Relaxed structures from a DFT study of Cu substituting for Al at the coincidence interface of Al-terminated θ-CuAl2(001) with Ta-terminated WC-type TaN(0001)

They can include metastable forms and reference structures, such as a clean host or a free molecule. Learned potentials proposed many of the starting structures, and made any amorphous part.

A periodic cell (Al61Cu32N45Ta60), relaxed in r2SCAN with the first 48 atoms held:
198
Lattice="6.0007 6.0007 0 -12.0015 6.0007 0 -0.9272 -0.064 23.9931" pbc="T T T"
Cu -1.676 2.666 0.045
Cu 0.016 4.354 0.049
Al -8.408 5.082 0.227
Al -3.831 6.52 0.214
Al -1 6.489 0.239
Al 1.745 6.916 0.224
Al -7.107 9.763 0.186
Al -3.812 3.678 0.258
Al -6.543 7.135 0.324
Al -4.467 9.224 0.326
Al 0.644 2.031 0.43
Al 2.367 4.183 0.426
Al 4.484 6.301 0.42
Al -0.233 8.9 1.346
N -9.531 5.256 20.32
N -7.523 7.259 20.347
N -5.535 9.249 20.348
N -1.137 2.862 20.418
N -3.934 3.651 20.368
N -6.737 4.447 20.389
N 0.883 4.844 20.41
N -1.928 5.659 20.368
N -12.331 6.046 20.366
N -4.745 6.469 20.356
N 2.879 6.842 20.411
N 0.071 7.654 20.395
N -10.321 8.055 20.365
N -2.721 8.462 20.39
N -8.333 10.058 20.376
Ta -4.314 2.047 21.843
Ta -5.137 4.861 21.806
Ta -7.973 5.676 21.791
Ta -0.339 6.023 21.839
Ta -10.721 6.429 21.774
Ta -3.154 6.846 21.805
Ta -8.712 8.436 21.81
Ta -3.969 9.682 21.793
Ta -6.727 10.421 21.815
Ta -1.525 1.22 21.89
Ta 0.488 3.234 21.888
Ta -2.366 4.076 21.852
Ta 2.478 5.23 21.939
Ta -5.948 7.657 21.87
Ta -1.124 8.832 21.93
Cu -6.841 4.748 23.86
Cu -3.059 8.53 23.858
Cu -11.805 5.641 23.961
Cu -9.945 7.494 23.956
Cu -5.772 10.89 1.938
Cu -2.853 2.033 1.962
Cu 0.621 5.517 2.016
Cu -8.215 8.461 1.952
Cu -5.348 5.341 2.065
Cu -2.586 8.103 2.107
Al -1.327 3.997 2.455
Al -9.669 6.37 2.532
Al -0.561 1.212 2.986
Al 1.484 3.25 3.06
Al -7.702 4.421 3.282
Al -3.295 6.085 3.332
Al -6.419 7.299 3.282
Al -4.483 9.231 3.302
Al -7.677 10.389 3.296
Al -4.579 3.218 3.354
Al 2.497 6.211 3.395
Al -0.507 7.278 3.422
Cu -2.449 2.339 4.312
Cu -8.544 8.155 4.286
Cu -5.46 11.33 4.263
Cu 0.436 5.217 4.427
Cu -5.529 5.286 4.446
Cu -2.519 8.249 4.518
Al -6.513 9.264 5.4
Al -3.415 4.354 5.459
Al 4.461 6.308 5.539
Al -10.566 7.325 5.472
Al -6.49 3.221 5.6
Al -0.422 3.247 5.649
Al 2.531 4.29 5.571
Al 1.427 7.301 5.629
Al -7.586 6.118 5.66
Al -4.554 7.355 5.672
Al -1.543 6.227 5.759
Al -3.522 10.235 5.759
Cu -2.512 2.392 6.707
Cu -8.492 8.215 6.681
Cu -5.548 11.373 6.668
Cu -5.357 5.261 6.819
Cu 0.545 5.269 6.911
Cu -2.485 8.269 7.012
Cu -5.264 9.003 7.462
Al -4.982 2.748 7.948
Al 1.512 3.18 7.924
Al -7.599 10.272 7.865
Al -7.364 4.316 7.988
Al -3.018 4.808 8.048
Al -9.474 6.223 7.963
Al 2.561 6.256 7.987
Al -0.578 1.251 8.105
Al -6.587 7.048 8.236
Al -0.955 6.71 8.402
Cu -0.729 3.941 8.604
Cu -3.978 7.119 8.597
Cu -3.491 9.716 8.917
Cu -2.701 2.407 9.004
Cu -5.514 11.087 8.997
Cu -8.579 8.29 9.1
Cu -5.267 4.952 9.17
Al 1.663 2.054 10.801
Al -1.172 2.861 10.845
Al -3.942 3.606 10.82
Al 3.678 4.067 10.779
Al -6.919 4.409 10.825
Al 0.785 4.825 10.762
Al -9.607 5.292 10.839
Al -1.926 5.628 10.797
Al 2.788 6.871 10.814
Al 0.004 7.64 10.825
Al -2.732 8.362 10.826
Al -5.48 9.253 10.751
Al -0.378 0.141 10.912
Al -4.746 6.516 10.892
Al -7.485 7.181 10.88
Ta -1.548 1.25 13.125
Ta -4.355 2.039 13.108
Ta 0.471 3.241 13.097
Ta -2.34 4.054 13.105
Ta -5.141 4.839 13.126
Ta 2.466 5.241 13.089
Ta -7.935 5.643 13.104
Ta -0.332 6.034 13.124
Ta -10.722 6.446 13.119
Ta -3.126 6.837 13.125
Ta -5.933 7.661 13.102
Ta -8.729 8.451 13.134
Ta -1.137 8.835 13.114
Ta -3.928 9.641 13.131
Ta -6.725 10.445 13.105
N -1.142 2.856 14.582
N -3.947 3.652 14.58
N -6.745 4.45 14.582
N 0.866 4.848 14.576
N -9.54 5.256 14.582
N -1.936 5.653 14.591
N -12.344 6.058 14.579
N -4.743 6.453 14.581
N 2.853 6.851 14.582
N -7.536 7.256 14.579
N 0.054 7.65 14.589
N -10.34 8.063 14.584
N -2.736 8.45 14.587
N -5.539 9.26 14.583
N -8.345 10.063 14.577
Ta -1.537 1.252 16.029
Ta -4.336 2.048 16.028
Ta 0.464 3.252 16.026
Ta -2.335 4.048 16.026
Ta -5.135 4.848 16.022
Ta 2.465 5.252 16.026
Ta -7.934 5.651 16.017
Ta -0.333 6.047 16.031
Ta -10.737 6.455 16.018
Ta -3.133 6.848 16.026
Ta -5.934 7.651 16.018
Ta -8.735 8.454 16.02
Ta -1.133 8.847 16.029
Ta -3.934 9.651 16.018
Ta -6.737 10.456 16.018
N -1.136 2.853 17.49
N -3.935 3.649 17.483
N -6.735 4.448 17.477
N 0.867 4.852 17.491
N -9.536 5.254 17.464
N -1.933 5.651 17.484
N -12.342 6.057 17.474
N -4.736 6.453 17.474
N 2.865 6.852 17.491
N -7.534 7.255 17.468
N 0.066 7.651 17.489
N -10.339 8.06 17.474
N -2.731 8.452 17.479
N -5.537 9.254 17.468
N -8.34 10.059 17.477
Ta -4.331 2.046 18.945
Ta -2.33 4.049 18.941
Ta -5.132 4.848 18.928
Ta -7.929 5.649 18.914
Ta -0.327 6.05 18.945
Ta -10.734 6.454 18.911
Ta -3.129 6.851 18.929
Ta -5.93 7.652 18.922
Ta -8.731 8.454 18.922
Ta -3.928 9.65 18.915
Ta -6.733 10.453 18.923
Ta -1.532 1.252 18.953
Ta 0.468 3.252 18.952
Ta 2.47 5.251 18.955
Ta -1.129 8.85 18.951

A periodic cell (Al61Cu32N45Ta60), relaxed in r2SCAN with the first 48 atoms held:
198
Lattice="6.0007 6.0007 0 -12.0015 6.0007 0 -0.9272 -0.064 23.9931" pbc="T T T"
Cu -1.676 2.666 0.045
Cu 0.016 4.354 0.049
Al -8.408 5.082 0.227
Al -3.831 6.52 0.214
Al -1 6.489 0.239
Al 1.745 6.916 0.224
Al -7.107 9.763 0.186
Al -3.812 3.678 0.258
Al -6.543 7.135 0.324
Al -4.467 9.224 0.326
Al 0.644 2.031 0.43
Al 2.367 4.183 0.426
Al 4.484 6.301 0.42
Al -0.233 8.9 1.346
N -9.531 5.256 20.32
N -7.523 7.259 20.347
N -5.535 9.249 20.348
N -1.137 2.862 20.418
N -3.934 3.651 20.368
N -6.737 4.447 20.389
N 0.883 4.844 20.41
N -1.928 5.659 20.368
N -12.331 6.046 20.366
N -4.745 6.469 20.356
N 2.879 6.842 20.411
N 0.071 7.654 20.395
N -10.321 8.055 20.365
N -2.721 8.462 20.39
N -8.333 10.058 20.376
Ta -4.314 2.047 21.843
Ta -5.137 4.861 21.806
Ta -7.973 5.676 21.791
Ta -0.339 6.023 21.839
Ta -10.721 6.429 21.774
Ta -3.154 6.846 21.805
Ta -8.712 8.436 21.81
Ta -3.969 9.682 21.793
Ta -6.727 10.421 21.815
Ta -1.525 1.22 21.89
Ta 0.488 3.234 21.888
Ta -2.366 4.076 21.852
Ta 2.478 5.23 21.939
Ta -5.948 7.657 21.87
Ta -1.124 8.832 21.93
Cu -6.841 4.748 23.86
Cu -3.059 8.53 23.858
Cu -11.805 5.641 23.961
Cu -9.945 7.494 23.956
Cu -5.765 10.881 1.935
Cu -2.849 2.033 1.957
Cu 0.609 5.521 2.033
Cu -8.216 8.476 1.95
Cu -5.33 5.355 2.058
Cu -2.55 8.119 2.116
Al -1.339 4.009 2.428
Al -9.666 6.387 2.521
Al -0.544 1.226 2.974
Al 1.48 3.281 3.085
Al -4.55 3.245 3.347
Al -7.671 4.452 3.268
Al -3.244 6.099 3.312
Al -6.395 7.333 3.262
Al -4.44 9.261 3.299
Al -7.676 10.413 3.292
Al 2.496 6.232 3.395
Al -0.47 7.307 3.46
Cu -2.409 2.366 4.298
Cu -8.522 8.185 4.28
Cu -5.449 11.348 4.252
Cu -5.496 5.321 4.436
Cu 0.46 5.273 4.476
Cu -2.462 8.286 4.528
Al -3.342 4.409 5.419
Al -10.546 7.34 5.442
Al -6.509 9.302 5.407
Al 4.498 6.337 5.526
Al -6.412 3.279 5.599
Al 2.546 4.337 5.591
Al -7.566 6.169 5.634
Al -4.53 7.43 5.564
Al 1.49 7.352 5.639
Al -0.371 3.286 5.661
Al -3.493 10.275 5.74
Al -1.486 6.297 5.9
Cu -2.439 2.42 6.694
Cu -8.514 8.253 6.673
Cu -5.521 11.392 6.664
Cu -5.287 5.386 6.804
Cu 0.561 5.324 6.985
Cu -2.383 8.366 7.013
Cu -5.203 9.005 7.445
Al 1.531 3.224 7.934
Al 2.66 6.212 7.931
Al -7.528 10.232 7.904
Al -7.323 4.425 7.953
Al -2.986 4.655 8.02
Al -9.466 6.255 7.952
Al -0.585 1.229 8.132
Al 0.62 8.322 8.08
Al -6.65 7.12 8.194
Cu -1.203 6.493 8.531
Al -3.858 7.145 8.512
Cu -0.734 3.796 8.558
Cu -3.427 9.739 8.921
Cu -2.829 2.351 8.979
Cu -5.454 11.098 8.995
Cu -5.221 4.952 9.134
Cu -8.608 8.302 9.114
Al 0.734 4.797 10.75
Al 1.638 2.044 10.802
Al -1.223 2.826 10.828
Al -3.969 3.591 10.817
Al 3.651 4.061 10.795
Al -6.908 4.396 10.799
Al -9.595 5.294 10.844
Al -1.964 5.618 10.785
Al 2.778 6.842 10.818
Al -0.053 7.596 10.77
Al -5.502 9.285 10.773
Al -0.389 0.11 10.912
Al -4.779 6.508 10.921
Al -7.491 7.189 10.878
Al -2.751 8.377 10.866
Ta -1.554 1.242 13.122
Ta -4.364 2.034 13.1
Ta 0.462 3.232 13.093
Ta -2.344 4.047 13.099
Ta -5.149 4.836 13.13
Ta 2.452 5.234 13.088
Ta -7.937 5.639 13.101
Ta -0.341 6.031 13.116
Ta -10.731 6.442 13.12
Ta -3.135 6.831 13.13
Ta -5.942 7.659 13.11
Ta -8.739 8.447 13.136
Ta -1.139 8.83 13.106
Ta -3.936 9.641 13.139
Ta -6.739 10.442 13.114
N -1.149 2.852 14.579
N -3.952 3.647 14.576
N -6.75 4.448 14.582
N 0.858 4.843 14.573
N -9.543 5.254 14.584
N -1.941 5.649 14.588
N -12.349 6.054 14.582
N -4.75 6.451 14.586
N 2.846 6.847 14.578
N -7.542 7.253 14.582
N 0.048 7.646 14.585
N -10.347 8.059 14.585
N -2.74 8.448 14.587
N -5.548 9.259 14.588
N -8.354 10.059 14.581
Ta -1.543 1.249 16.028
Ta -4.341 2.045 16.025
Ta 0.459 3.249 16.025
Ta -2.34 4.045 16.024
Ta -5.138 4.844 16.023
Ta 2.459 5.249 16.026
Ta -7.938 5.648 16.017
Ta -0.337 6.044 16.028
Ta -10.742 6.452 16.019
Ta -3.137 6.845 16.026
Ta -5.938 7.649 16.021
Ta -8.74 8.451 16.021
Ta -1.137 8.845 16.028
Ta -3.937 9.648 16.02
Ta -6.742 10.453 16.021
N -1.14 2.851 17.489
N -3.938 3.647 17.482
N -6.738 4.446 17.477
N 0.863 4.85 17.49
N -9.538 5.252 17.465
N -1.935 5.649 17.483
N -12.346 6.056 17.475
N -4.739 6.451 17.475
N 2.861 6.85 17.49
N -7.538 7.253 17.469
N 0.063 7.649 17.487
N -10.343 8.058 17.475
N -2.733 8.45 17.479
N -5.54 9.253 17.47
N -8.344 10.058 17.478
Ta -4.333 2.046 18.944
Ta -2.332 4.048 18.94
Ta -5.133 4.847 18.928
Ta -7.93 5.648 18.914
Ta -0.329 6.049 18.944
Ta -10.736 6.453 18.912
Ta -3.13 6.85 18.929
Ta -5.932 7.651 18.922
Ta -8.733 8.453 18.923
Ta -3.929 9.649 18.915
Ta -6.735 10.452 18.924
Ta -1.534 1.252 18.953
Ta 0.466 3.251 18.952
Ta 2.468 5.25 18.955
Ta -1.13 8.848 18.951

A periodic cell (Al61Cu32N45Ta60), relaxed in r2SCAN with the first 48 atoms held:
198
Lattice="6.0007 6.0007 0 -12.0015 6.0007 0 -0.9272 -0.064 23.9931" pbc="T T T"
Cu -1.676 2.666 0.045
Cu 0.016 4.354 0.049
Al -8.408 5.082 0.227
Al -3.831 6.52 0.214
Al -1 6.489 0.239
Al 1.745 6.916 0.224
Al -7.107 9.763 0.186
Al -3.812 3.678 0.258
Al -6.543 7.135 0.324
Al -4.467 9.224 0.326
Al 0.644 2.031 0.43
Al 2.367 4.183 0.426
Al 4.484 6.301 0.42
Al -0.233 8.9 1.346
N -9.531 5.256 20.32
N -7.523 7.259 20.347
N -5.535 9.249 20.348
N -1.137 2.862 20.418
N -3.934 3.651 20.368
N -6.737 4.447 20.389
N 0.883 4.844 20.41
N -1.928 5.659 20.368
N -12.331 6.046 20.366
N -4.745 6.469 20.356
N 2.879 6.842 20.411
N 0.071 7.654 20.395
N -10.321 8.055 20.365
N -2.721 8.462 20.39
N -8.333 10.058 20.376
Ta -4.314 2.047 21.843
Ta -5.137 4.861 21.806
Ta -7.973 5.676 21.791
Ta -0.339 6.023 21.839
Ta -10.721 6.429 21.774
Ta -3.154 6.846 21.805
Ta -8.712 8.436 21.81
Ta -3.969 9.682 21.793
Ta -6.727 10.421 21.815
Ta -1.525 1.22 21.89
Ta 0.488 3.234 21.888
Ta -2.366 4.076 21.852
Ta 2.478 5.23 21.939
Ta -5.948 7.657 21.87
Ta -1.124 8.832 21.93
Cu -6.841 4.748 23.86
Cu -3.059 8.53 23.858
Cu -11.805 5.641 23.961
Cu -9.945 7.494 23.956
Cu -8.222 8.456 1.947
Cu -5.789 10.894 1.936
Cu -2.856 2.024 1.962
Cu 0.61 5.518 2.013
Cu -5.355 5.336 2.063
Cu -2.594 8.092 2.101
Al -1.339 3.992 2.451
Al -9.687 6.356 2.533
Al -0.575 1.205 2.995
Al 1.464 3.242 3.047
Al -7.72 4.402 3.263
Al -3.288 6.058 3.316
Al -6.446 7.286 3.277
Al -4.505 9.225 3.282
Al -7.702 10.38 3.292
Al -4.588 3.204 3.351
Al 2.474 6.204 3.398
Al -0.518 7.277 3.425
Cu -2.472 2.318 4.316
Cu -8.586 8.134 4.271
Cu -5.502 11.305 4.269
Cu 0.405 5.197 4.417
Cu -5.553 5.268 4.437
Cu -2.54 8.241 4.513
Al -3.43 4.341 5.447
Al -6.569 9.239 5.406
Al 4.421 6.28 5.54
Al -10.614 7.291 5.467
Al -6.513 3.211 5.601
Al -0.452 3.222 5.645
Al 2.488 4.257 5.561
Al -7.643 6.097 5.619
Al 1.393 7.282 5.643
Al -4.602 7.354 5.585
Al -3.564 10.229 5.734
Al -1.567 6.217 5.753
Cu -2.544 2.359 6.706
Cu -8.57 8.177 6.672
Cu -5.603 11.337 6.682
Cu -5.386 5.247 6.802
Cu 0.512 5.24 6.901
Cu -2.513 8.26 7.01
Cu -5.241 8.974 7.428
Al -7.659 10.215 7.844
Al 1.485 3.145 7.925
Al -5.038 2.74 7.995
Al -7.387 4.338 7.986
Al -3.029 4.703 8.025
Al -9.56 6.201 7.983
Al 2.519 6.229 7.997
Al -0.612 1.212 8.119
Al -6.707 7.082 8.095
Al -0.967 6.648 8.4
Cu -0.743 3.895 8.589
Al -3.987 7.177 8.655
Cu -3.502 9.729 8.933
Cu -2.731 2.378 9.01
Cu -5.607 10.989 9.023
Cu -8.615 8.242 9.134
Cu -5.286 5.044 9.16
Al -8.287 10.066 10.747
Al 1.645 2.068 10.808
Al -1.198 2.876 10.847
Al -3.971 3.651 10.81
Al -6.879 4.388 10.835
Al 0.759 4.839 10.763
Al -9.591 5.318 10.838
Al -2.027 5.665 10.806
Al 2.776 6.866 10.821
Al -7.306 7.097 10.819
Al -0.012 7.635 10.819
Al -5.412 9.161 10.773
Al -0.366 0.163 10.914
Al -2.76 8.387 10.9
Cu -4.649 6.546 10.981
Ta -1.546 1.254 13.126
Ta -4.353 2.047 13.105
Ta 0.474 3.248 13.096
Ta -2.337 4.058 13.111
Ta -5.135 4.85 13.125
Ta 2.473 5.24 13.083
Ta -7.926 5.649 13.103
Ta -0.336 6.041 13.122
Ta -10.716 6.454 13.118
Ta -5.919 7.664 13.117
Ta -8.711 8.446 13.11
Ta -1.13 8.842 13.12
Ta -6.711 10.445 13.1
Ta -3.118 6.845 13.165
Ta -3.92 9.659 13.154
N -1.138 2.858 14.584
N -3.943 3.657 14.583
N -6.737 4.458 14.586
N 0.87 4.851 14.572
N -9.534 5.266 14.592
N -1.932 5.654 14.601
N -12.339 6.06 14.577
N -4.738 6.457 14.587
N 2.856 6.853 14.58
N -7.53 7.257 14.579
N 0.06 7.651 14.592
N -10.33 8.068 14.576
N -2.731 8.458 14.603
N -5.532 9.265 14.59
N -8.337 10.061 14.568
Ta -1.534 1.253 16.028
Ta -4.332 2.049 16.028
Ta 0.469 3.254 16.024
Ta -2.331 4.049 16.03
Ta -5.13 4.85 16.024
Ta 2.469 5.253 16.023
Ta -7.929 5.655 16.019
Ta -0.328 6.049 16.033
Ta -10.733 6.459 16.018
Ta -3.128 6.85 16.035
Ta -5.93 7.655 16.021
Ta -8.731 8.457 16.014
Ta -1.128 8.851 16.034
Ta -3.929 9.656 16.027
Ta -6.733 10.458 16.016
N -1.133 2.854 17.49
N -3.932 3.65 17.484
N -6.732 4.451 17.48
N 0.87 4.853 17.49
N -9.533 5.258 17.467
N -1.929 5.651 17.487
N -12.34 6.059 17.474
N -4.734 6.455 17.479
N 2.867 6.853 17.49
N -7.532 7.258 17.469
N 0.069 7.653 17.49
N -10.336 8.063 17.473
N -2.727 8.455 17.484
N -5.535 9.257 17.471
N -8.337 10.061 17.474
Ta -4.329 2.047 18.946
Ta -2.328 4.049 18.942
Ta -5.13 4.849 18.93
Ta -7.927 5.65 18.915
Ta -0.325 6.051 18.946
Ta -10.733 6.456 18.911
Ta -3.127 6.852 18.932
Ta -5.929 7.653 18.923
Ta -8.73 8.456 18.921
Ta -3.927 9.651 18.917
Ta -6.732 10.454 18.923
Ta -1.53 1.253 18.953
Ta 0.47 3.252 18.951
Ta 2.471 5.252 18.954
Ta -1.127 8.851 18.953

A periodic cell (Al61Cu32N45Ta60), relaxed in r2SCAN with the first 48 atoms held:
198
Lattice="6.0007 6.0007 0 -12.0015 6.0007 0 -0.9272 -0.064 23.9931" pbc="T T T"
Cu -1.676 2.666 0.045
Cu 0.016 4.354 0.049
Al -8.408 5.082 0.227
Al -3.831 6.52 0.214
Al -1 6.489 0.239
Al 1.745 6.916 0.224
Al -7.107 9.763 0.186
Al -3.812 3.678 0.258
Al -6.543 7.135 0.324
Al -4.467 9.224 0.326
Al 0.644 2.031 0.43
Al 2.367 4.183 0.426
Al 4.484 6.301 0.42
Al -0.233 8.9 1.346
N -9.531 5.256 20.32
N -7.523 7.259 20.347
N -5.535 9.249 20.348
N -1.137 2.862 20.418
N -3.934 3.651 20.368
N -6.737 4.447 20.389
N 0.883 4.844 20.41
N -1.928 5.659 20.368
N -12.331 6.046 20.366
N -4.745 6.469 20.356
N 2.879 6.842 20.411
N 0.071 7.654 20.395
N -10.321 8.055 20.365
N -2.721 8.462 20.39
N -8.333 10.058 20.376
Ta -4.314 2.047 21.843
Ta -5.137 4.861 21.806
Ta -7.973 5.676 21.791
Ta -0.339 6.023 21.839
Ta -10.721 6.429 21.774
Ta -3.154 6.846 21.805
Ta -8.712 8.436 21.81
Ta -3.969 9.682 21.793
Ta -6.727 10.421 21.815
Ta -1.525 1.22 21.89
Ta 0.488 3.234 21.888
Ta -2.366 4.076 21.852
Ta 2.478 5.23 21.939
Ta -5.948 7.657 21.87
Ta -1.124 8.832 21.93
Cu -6.841 4.748 23.86
Cu -3.059 8.53 23.858
Cu -11.805 5.641 23.961
Cu -9.945 7.494 23.956
Cu -8.22 8.464 1.947
Cu -5.785 10.898 1.933
Cu -2.857 2.04 1.964
Cu 0.616 5.52 2.015
Cu -5.353 5.346 2.061
Cu -2.595 8.109 2.099
Al -1.344 4.011 2.453
Al -9.685 6.371 2.524
Al -0.576 1.222 2.99
Al 1.465 3.253 3.051
Al -7.707 4.427 3.261
Al -3.279 6.075 3.31
Al -6.435 7.304 3.274
Al -4.493 9.246 3.285
Al -7.698 10.4 3.282
Al -4.587 3.221 3.358
Al 2.481 6.223 3.399
Al -0.51 7.286 3.42
Cu -2.468 2.339 4.323
Cu -8.572 8.16 4.273
Cu -5.489 11.332 4.258
Cu 0.42 5.219 4.42
Cu -5.54 5.291 4.436
Cu -2.522 8.269 4.503
Al -3.407 4.378 5.447
Al -6.557 9.278 5.398
Al 4.432 6.308 5.539
Al -10.595 7.319 5.456
Al -6.484 3.238 5.596
Al -0.446 3.242 5.636
Al 2.505 4.293 5.563
Al -7.626 6.127 5.626
Al 1.409 7.305 5.648
Al -4.591 7.395 5.569
Al -3.55 10.252 5.732
Al -1.543 6.253 5.755
Cu -2.542 2.396 6.721
Cu -8.549 8.216 6.668
Cu -5.583 11.37 6.668
Cu -5.365 5.293 6.797
Cu 0.515 5.259 6.899
Cu -2.458 8.297 6.991
Cu -5.269 9.005 7.439
Al 1.484 3.176 7.911
Al -7.628 10.251 7.861
Al -7.397 4.367 7.966
Al -9.536 6.231 7.971
Al 2.531 6.226 7.99
Al -0.617 1.218 8.12
Al -5.097 2.679 8.055
Al -3.055 4.657 8.073
Al -6.719 7.094 8.14
Al -1.004 6.586 8.44
Cu -0.762 3.868 8.547
Al -3.979 7.161 8.493
Cu -3.496 9.704 8.949
Cu -2.735 2.357 9.026
Cu -5.547 11.052 9.005
Cu -5.305 5.033 9.145
Cu -8.632 8.29 9.115
Al 1.635 2.072 10.809
Al -3.918 3.673 10.813
Al 3.675 4.071 10.778
Al -6.923 4.385 10.816
Al 0.738 4.843 10.775
Al -9.607 5.31 10.838
Cu -1.767 5.639 10.785
Al 2.771 6.856 10.827
Al -0.011 7.626 10.821
Al -5.473 9.25 10.781
Al -0.385 0.147 10.914
Al -1.192 2.897 10.854
Al -4.703 6.481 10.937
Al -7.452 7.172 10.856
Al -2.703 8.309 10.852
Ta -1.548 1.249 13.125
Ta -4.355 2.043 13.105
Ta 0.477 3.24 13.104
Ta -2.332 4.055 13.122
Ta -5.139 4.834 13.132
Ta 2.467 5.241 13.088
Ta -7.931 5.644 13.098
Ta -0.335 6.035 13.138
Ta -10.723 6.447 13.119
Ta -3.113 6.821 13.131
Ta -5.931 7.658 13.105
Ta -8.727 8.451 13.131
Ta -1.13 8.837 13.12
Ta -3.922 9.638 13.135
Ta -6.724 10.444 13.113
N -1.14 2.855 14.584
N -3.944 3.65 14.584
N -6.744 4.451 14.589
N 0.866 4.848 14.579
N -9.537 5.255 14.581
N -1.929 5.65 14.6
N -12.341 6.056 14.582
N -4.74 6.451 14.584
N 2.853 6.851 14.583
N -7.535 7.255 14.579
N 0.057 7.649 14.594
N -10.336 8.061 14.587
N -2.732 8.446 14.588
N -5.536 9.26 14.584
N -8.342 10.059 14.579
Ta -1.535 1.25 16.03
Ta -4.334 2.046 16.03
Ta 0.467 3.25 16.029
Ta -2.333 4.046 16.03
Ta -5.133 4.846 16.026
Ta 2.467 5.25 16.028
Ta -7.932 5.65 16.017
Ta -0.329 6.046 16.035
Ta -10.735 6.453 16.02
Ta -3.131 6.846 16.028
Ta -5.931 7.65 16.019
Ta -8.733 8.452 16.021
Ta -1.131 8.846 16.033
Ta -3.931 9.649 16.019
Ta -6.735 10.454 16.02
N -1.134 2.852 17.491
N -3.934 3.648 17.485
N -6.734 4.448 17.479
N 0.869 4.851 17.493
N -9.534 5.253 17.464
N -1.931 5.65 17.486
N -12.341 6.056 17.475
N -4.735 6.452 17.476
N 2.866 6.851 17.492
N -7.533 7.254 17.468
N 0.067 7.651 17.491
N -10.338 8.059 17.475
N -2.729 8.451 17.48
N -5.535 9.254 17.469
N -8.338 10.058 17.478
Ta -4.33 2.046 18.947
Ta -2.329 4.048 18.942
Ta -5.131 4.848 18.93
Ta -7.928 5.648 18.914
Ta -0.326 6.05 18.947
Ta -10.733 6.453 18.912
Ta -3.128 6.851 18.93
Ta -5.93 7.651 18.922
Ta -8.73 8.453 18.923
Ta -3.927 9.649 18.915
Ta -6.732 10.452 18.924
Ta -1.531 1.252 18.954
Ta 0.469 3.251 18.953
Ta 2.471 5.251 18.956
Ta -1.128 8.849 18.952
